Simulation summary

HSE06 gives the Ca_Al-Zr_Al associate in corundum (Al2O3) (charge +1, spin 1/2, about C1 symmetry, nucleus: O with 3 Al at 1.86 to 1.93 Å, 1 O at 2.12 Å and 1 Ca at 2.13 Å, 2.12 Å from the atom with the most spin) a Fermi contact hyperfine coupling a_iso of ¹⁷O of -70.6 MHz, an electron–nuclear dipolar coupling constant T for ¹⁷O (A∥ = A_iso + 2T) of -71.8 MHz, a ¹⁷O nuclear quadrupole coupling e²Qq/h of -6.60 MHz, a quadrupolar asymmetry parameter η_Q of 0.26, a Voronoi spin population of the atom of 0.428 electrons and a l = 0 projected spin population in the atom's PAW sphere of 0.011 electrons.